First-principles data

Calculations on BaEuI4 (C2/c) with r2SCAN+rVV10 yield a distance between the nearest europium and iodine atoms of 3.16 Å and a distance between the nearest barium and iodine atoms of 3.45 Å.
Calculations on K₅NaO₃ (C2/m) with r2SCAN yield an Eg (r2SCAN, no SOC) of 1.07 eV.
With r2SCAN+U, we obtain for orthorhombic NdCoO₃ (Pnma) a B/G of 1.90, a longitudinal acoustic velocity of 6.64 km s⁻¹, a transverse speed of sound of 3.69 km s⁻¹, a mean acoustic wave velocity of 4.11 km s⁻¹, a ΘD of 554 K and a minimum lattice thermal conductivity of 1.6 W/(m K).
With r2SCAN, we obtain for Sr₂BiSbO₆ (Pn3̄) a ΔEf of -2.20 eV/atom.
Calculations on Li₄ThSe₄ (C2/m) with r2SCAN yield an avg. Bader vol. (Li) of 4.2 Å³, an avg. Bader vol. (Th) of 21.5 Å³ and an avg. Bader vol. (Se) of 43.2 Å³.
With r2SCAN+rVV10, we obtain for Cs₂LiSnBr₅ (Cmc2₁) a ΔEf of -1.57 eV/atom.
With r2SCAN, we obtain for Sr₂CaAg₂Al₇ (R3̄m) an unscreened intraband plasma energy of 4.64 eV, a lowest bare plasma energy over all polarisations of 3.83 eV, a lowest bulk plasmon energy of 12.19 eV, a plasmonic figure of merit −ε′/ε″ at 633 nm of 0.41, a solar absorptance of an opaque sample of 36 % and a daylight transmission at 10 nm thickness of 23 %.
Calculations on La₂NiRhBi₄ (P4̄m2) with r2SCAN+rVV10 yield a product of resistivity and electron mean free path along the least favourable axis of 43.1 ×10⁻¹⁶ Ω m².
Calculations on BaFe₄InO₇ (P2₁) with r2SCAN+U yield a single-crystal elastic constant C44 of 49.9 GPa, a single-crystal elastic constant C55 of 29.1 GPa, a single-crystal elastic constant C66 of 48.4 GPa, a single-crystal elastic constant C15 of 1.3 GPa, a single-crystal elastic constant C25 of -0.3 GPa and a single-crystal elastic constant C35 of -4.0 GPa.
Calculations on YHf₂N₃ (Immm) with r2SCAN yield a single-crystal elastic constant C11 of 464 GPa, a single-crystal elastic constant C12 of 105 GPa, a single-crystal elastic constant C13 of 162 GPa, a single-crystal elastic constant C22 of 500 GPa, a single-crystal elastic constant C23 of 103 GPa and a single-crystal elastic constant C33 of 465 GPa.
With HSE06, we obtain for CaMn₂O₄ (P2₁/m) a maximum magnitude of the atomic-sphere moment μ(Mn) of 3.30 μ_B. As measured, CaMn2O4 (orthorhombic, Pbcm) has an ordered moment of 3.6 μB (for Mn, 4.2 K).
Calculations on Na2HoTmSe4 (P2/m) with HSE06 (remark: 4f levels left out) yield a calculated smallest direct band-gap energy Eg,dir of 2.66 eV.